Calculated properties

r2SCAN ΔSCF on r2SCAN+rVV10 geometries gives a C atom (in C7H9O2Si; bonded to H and 2 C; one of 5 alike) of the adsorbed product of the step O-SiPh(OMe)2* + H2O → O-SiPh(OH)(OMe)* + MeOH (earlier: SiPh(OMe)3 binds at O-H and loses OMe as MeOH) on SiO2 (amorphous, 4.1 surface OH per nm²) (0.69 nm⁻² coverage) (remark: not checked against measurements; one small patch, and a learned potential made the glass; the surface is metastable, as it has a lower form; the product may have lower forms) a core-level C 1s binding-energy shift (relative to C bonded to H and 2 C in gaseous SiPh(OMe)3, a mean over 2 such atoms) of -0.31 eV, an initial-state part of the C 1s shift (relative to C bonded to H and 2 C in gaseous SiPh(OMe)3, a mean over 2 such atoms) of 0.29 eV and a final-state (screening) part of the C 1s shift (relative to C bonded to H and 2 C in gaseous SiPh(OMe)3, a mean over 2 such atoms) of -0.60 eV.
PBEsol ΔSCF on r2SCAN+rVV10 geometries gives a C atom (in C6H18HfN3; bonded to 3 H and N; one of 6 alike) of the adsorbed product of the step Hf(NMe2)4 → Hf(NMe2)3* + NMe2* on bare (110)-oriented tungsten surface (0.88 nm⁻² coverage) (remark: not checked against measurements; the product may have lower forms) a core-level C 1s binding-energy shift (relative to C bonded to 3 H and N in gaseous Hf(NMe2)4, a mean over 8 such atoms, after adding the adsorbate-free surface's work function) of -0.56 eV.
PBEsol ΔSCF on r2SCAN+rVV10 geometries predicts that a C atom (in CH3O3S; bonded to 3 H and S) of the adsorbed product of the step OH* + MeSO3H → O3SMe* + H2O on bixbyite (Ia-3) Y2O3 with a hydroxylated (111) face carrying bridging OH at an areal density of 3.1 nm⁻² (0.52 nm⁻² coverage) (remark: not checked against measurements; the product may have lower forms) has an EB(C 1s) − EB(C 1s, C bonded to 3 H and S in gas-phase MeSO3H) of -1.37 eV.
r2SCAN ΔSCF on r2SCAN+rVV10 geometries predicts that a C atom (in C4H10Al; bonded to 3 H and C; 2.2 Å above the adsorbate-free surface's top heavy atom) of reacted AlEt3 (split into C4H10Al (on Ga and O) and C2H5 (on Ga)) on beta-Ga2O3 (010) (clean surface) (0.73 nm⁻² coverage) (remark: not checked against measurements; the surface is metastable, as it has a lower form; other products may be lower) has a C 1s CLS (zero at C attached to 3 H and C in gas-phase AlEt3) of 0.41 eV, an initial-state part of the C 1s binding-energy shift relative to C bonded to 3 H and C in gas-phase AlEt3 of 1.61 eV and a final-state (screening) contribution to the C 1s binding-energy shift relative to C bonded to 3 H and C in gaseous AlEt3 of -1.20 eV.
r2SCAN ΔSCF on r2SCAN+rVV10 geometries gives a C atom (in C2H6N; bonded to 3 H and N; C-N 1.46 Å) of reacted Sn(NMe2)4 (split into C4H12N2Sn (on Al and N), C2H6N (on Al and N) and C2H6N (on Al)) on pristine AlN (10-10) facet (0.59 nm⁻² coverage) (remark: not checked against measurements; other products may be lower) a C 1s core-level shift relative to C bonded to 3 H and N in gas-phase Sn(NMe2)4 of -0.88 eV, an initial-state contribution to the C 1s core-level shift relative to C bonded to 3 H and N in gas-phase Sn(NMe2)4 of 0.32 eV and a ΔEFS(C 1s) relative to C bonded to 3 H and N in gaseous Sn(NMe2)4 of -1.20 eV.
HSE06 ΔSCF on r2SCAN+rVV10 geometries predicts that a C atom (in C2H6N; bonded to 3 H and N; one of 2 alike) of the adsorbed product of the step Hf(NMe2)4 → Hf(NMe2)3* + NMe2* on pristine InAs (110) facet (0.64 nm⁻² coverage) (remark: not checked against measurements; the product may have lower forms) has a carbon 1s core-electron binding-energy shift relative to C bonded to 3 H and N in gaseous Hf(NMe2)4, averaged over 8 such atoms of -1.61 eV.
RPBE ΔSCF on r2SCAN+rVV10 geometries gives a C atom (bonded to 3 H and C; one of 2 alike) of intact adsorbed acetylacetone (enol) on bare (110)-oriented tantalum surface (0.81 nm⁻² coverage) (remark: not checked against measurements) a core-level C 1s binding-energy shift (relative to C bonded to 3 H and C in gaseous Hacac, a mean over 2 such atoms, after adding the adsorbate-free surface's work function) of -1.30 eV.
r2SCAN ΔSCF on r2SCAN+rVV10 geometries predicts that a C atom (bonded to 3 H and C, and to Hf of the surface; one of 2 alike) of intact adsorbed ZnEt2 on clean (001)-oriented monoclinic HfO2 surface (0.95 nm⁻² coverage) (remark: not checked against measurements; the surface is metastable, as it has a lower form) has a core-level C 1s binding-energy shift relative to C bonded to 3 H and C in gaseous ZnEt2 of 0.22 eV, an initial-state part of the C 1s shift (relative to C bonded to 3 H and C in gaseous ZnEt2) of 1.60 eV and a screening part of the C 1s XPS binding-energy shift relative to C bonded to 3 H and one C in gas-phase DEZ of -1.38 eV.
HSE06 ΔSCF on r2SCAN+rVV10 geometries gives a C atom (in C5H5Co; bonded to H, 2 C and Co; one of 5 alike) of the adsorbed product of the step O-H* + CoCp2 → O-Co(C5H5)* + CpH on hydroxylated α-Al2O3(0001) surface with 15.3 bridging OH groups per nm² (0.73 nm⁻² coverage) (remark: not checked against measurements; the program warned about the relaxation's electronic state; the product may have lower forms) a C 1s CLS relative to C coordinated to 4 H in an isolated CH4 molecule of -2.35 eV.
r2SCAN ΔSCF on r2SCAN+rVV10 geometries predicts that a C atom (in C5H9O2; bonded to 3 H and C; one of 2 alike) of reacted acetylacetone (enol) (turned into C5H9O2 (with H from the slab, on Si)) on Si(111), with one H on each top Si atom (coverage 0.87 per nm²) (remark: not checked against measurements; other products may be lower) has a core-level C 1s binding-energy shift relative to C bonded to 3 H and C in gaseous Hacac, a mean over 2 such atoms of -1.68 eV, an initial-state part of the C 1s shift (relative to C bonded to 3 H and C in gaseous Hacac, a mean over 2 such atoms) of -0.24 eV and a final-state (screening) part of the C 1s shift (relative to C bonded to 3 H and C in gaseous Hacac, a mean over 2 such atoms) of -1.44 eV.
PBEsol ΔSCF on r2SCAN+rVV10 geometries predicts that a C atom (in CH3O; bonded to 3 H and O) of reacted MeOH (split into CH3O (on Si) and H (on C)) on clean 4H-SiC(11-20) surface (0.93 nm⁻² coverage) (remark: not checked against measurements; other products may be lower) has a C 1s BE shift referenced to C with 3 H and one O as bonded neighbours in methanol vapour of -1.45 eV.
PBEsol ΔSCF on r2SCAN+rVV10 geometries predicts that a C atom (in C9H24N3Zr; bonded to 3 H and N; one of 3 alike) of the adsorbed product of the step O-H* + Zr(NEtMe)4 → O-Zr(NEtMe)3* + HNEtMe on Ta2O5 (amorphous, 4.7 surface OH per nm²) (0.79 nm⁻² coverage) (remark: not checked against measurements; one small patch, and a learned potential made the glass; the surface is metastable, as it has a lower form; the product may have lower forms) has a ΔEB C 1s relative to Zr(NEtMe)4 in the gas phase, C with 3 H and N neighbours, averaged over 4 atoms of -0.57 eV.
PBEsol ΔSCF on r2SCAN+rVV10 geometries gives a C atom (bonded to 3 H, and to 3 Rh of the surface) of intact adsorbed CH3 on bare (111)-oriented rhodium surface (1.01 nm⁻² coverage) (remark: not checked against measurements) a shift in C 1s core ionisation energy (binding energy plus adsorbate-free surface work function) relative to carbon attached to 4 H in CH4 gas of -1.42 eV.
PBEsol ΔSCF on HSE06 geometries predicts that an added C atom (bonded to 1 O at 1.41 Å, 2 N at 1.53 to 1.55 Å and 1 C at 1.58 Å; 0.9 Å into the 4H-SiC from the interface) at C on Si's site (charge 0; 0.9 Å into the 4H-SiC from the interface) in a stack of nitrided SiO2 on the (11-20) face of 4H-SiC (remark: atoms' shifts narrowly missed their lab check; one small model of the interface) has a C 1s core-level shift relative to the mean binding energy inside defect-free 4H-SiC of 5.75 eV, a C 1s initial-state shift with respect to the average binding energy in the interior of the 4H-SiC without the defect of 5.12 eV and a final-state contribution to the C 1s core-level shift relative to the mean line inside defect-free 4H-SiC of 0.63 eV.
PBEsol ΔSCF on r2SCAN+rVV10 geometries gives a C atom (in C3H9Si; bonded to 3 H and Si; one of 3 alike) of reacted SiMe3F (split into C3H9Si (on O) and F (on Zr)) on clean (-111)-oriented monoclinic ZrO2 surface (0.75 nm⁻² coverage) (remark: not checked against measurements; other products may be lower) a core-level C 1s binding-energy shift (relative to C bonded to 3 H and Si in gaseous SiMe3F) of -0.98 eV.
r2SCAN ΔSCF on r2SCAN+rVV10 geometries predicts that a C atom (bonded to 3 H and C; one of 2 alike) of intact adsorbed iPrOH on (2×2)-O_hcp/Ru(0001) at θ_O = 0.25 (0.99 nm⁻² coverage) (remark: not checked against measurements; the hole is probably overscreened in this small cell) has a core-level C 1s binding-energy shift (relative to C bonded to 3 H and C in gaseous iPrOH, a mean over 2 such atoms, after adding the adsorbate-free surface's work function) of -0.33 eV and a final-state (screening) part of the C 1s shift (relative to C bonded to 3 H and C in gaseous iPrOH, a mean over 2 such atoms, after adding the adsorbate-free surface's work function) of -1.46 eV.
r2SCAN ΔSCF on r2SCAN+rVV10 geometries predicts that a C atom (bonded to 3 H and O; one of 4 alike) of intact adsorbed Hf(OMe)4 on (0001)-oriented β-Si3N4 with 6.0 F per nm² and 6.0 NH per nm² (0.67 nm⁻² coverage) (remark: not checked against measurements; at best metastable, as a reacted form is lower) has a shift in carbon 1s binding energy from that of C bonded to 3 H and O in vapor-phase hafnium tetramethoxide of -0.69 eV, an initial-state part of the C 1s shift (relative to C bonded to 3 H and O in gaseous Hf(OMe)4) of 0.23 eV and a final-state (screening) part of the C 1s shift (relative to C bonded to 3 H and O in gaseous Hf(OMe)4) of -0.92 eV.
PBEsol ΔSCF on r2SCAN+rVV10 geometries predicts that a C atom (bonded to H and 2 C; one of 3 alike) of intact adsorbed pyridine on pristine In0.5Ga0.5As (110) facet (0.69 nm⁻² coverage) (remark: not checked against measurements; the alloy is an ordered stand-in; less sure, as electrons probably drifted into a level that the hole pulls down) has a C 1s XPS binding-energy shift relative to C bonded to H and 2 C in pyridine vapour, averaged over 3 such atoms of -0.61 eV.
PBEsol ΔSCF on r2SCAN+rVV10 geometries predicts that a C atom (bonded to H and 2 C, and to Mo of the surface; C-C 1.44 to 1.45 Å, C-surface Mo 2.61 Å) of intact adsorbed NiCp2 on bare (110)-oriented molybdenum surface (0.89 nm⁻² coverage) (remark: not checked against measurements; partly dissociated, with a bond stretched by over 18%; at best metastable, as a reacted form is lower) has a shift in C 1s core ionisation energy (binding energy plus adsorbate-free surface work function) relative to carbon attached to 4 H in CH4 gas of -1.54 eV.
PBEsol ΔSCF on r2SCAN geometries gives Pt at a substitutional site in C (carbon) (Fd-3m) (charge +2, atom: C with 3 C at 1.50 to 1.51 Å and 1 Pt at 1.85 Å, 1.9 Å from the defect) (remark: such values missed their lab check; one k-point can split like atoms by about 0.3 eV; less sure, as charge may have moved towards the hole) a C 1s core-level shift relative to the perfect crystal of 1.69 eV.
r2SCAN ΔSCF on r2SCAN+rVV10 geometries predicts that a C atom (bonded to H, C and N; 1.2 Å above the adsorbate-free surface's top heavy atom) of intact adsorbed imidazole on OH-terminated anatase TiO2(001) (4.7 terminal OH nm⁻²) (0.78 nm⁻² coverage) (remark: not checked against measurements; the real surface's full reconstruction is left out) has a core-level C 1s binding-energy shift (relative to C bonded to H, C and N in gaseous imidazole, 1.37 and 1.37 Å from its heavy neighbours) of 0.30 eV, an initial-state part of the C 1s shift (relative to C bonded to H, C and N in gaseous imidazole, 1.37 and 1.37 Å from its heavy neighbours) of 1.62 eV and a final-state (screening) part of the C 1s shift (relative to C bonded to H, C and N in gaseous imidazole, 1.37 and 1.37 Å from its heavy neighbours) of -1.32 eV.
PBEsol ΔSCF on r2SCAN+rVV10 geometries predicts that a C atom (bonded to 3 H and C) of intact adsorbed Pt(MeCp)Me3 on pristine GaAs (110) facet (0.74 nm⁻² coverage) (remark: not checked against measurements; partly dissociated, with a bond stretched by over 18%) has a core-level C 1s binding-energy shift (relative to C bonded to 3 H and C in gaseous Pt(MeCp)Me3) of -0.94 eV.
HSE06 ΔSCF on r2SCAN+rVV10 geometries gives a C atom (in C5H7O2, which has no bond to the surface; bonded to O and 2 C; one of 2 alike) of reacted acetylacetone (enol) (split into C5H7O2 (with no bond to the surface) and H (on O)) on hydroxyl-covered MgO(111) bearing 13.1 bridge-bonded OH per nm² (1.09 nm⁻² coverage) (remark: not checked against measurements; other products may be lower; less sure, as electrons probably drifted into a level that the hole pulls down) a C 1s CLS relative to the C bonded to O and 2 C in gas-phase acetylacetone (Hacac), with C–O bond 1.25 Å and C–C bonds 1.43 to 1.50 Å of -2.69 eV.
HSE06 ΔSCF on r2SCAN+rVV10 geometries gives a C atom (bonded to 3 H and Si; one of 3 alike) of intact adsorbed SiMe3Cl on bare zinc-blende ZnS(110) (coverage 0.82 per nm²) (remark: not checked against measurements) a core-level shift (CLS) of C 1s relative to the C atom with 3 H and one Si as nearest neighbors in the free Me3SiCl molecule of -0.04 eV.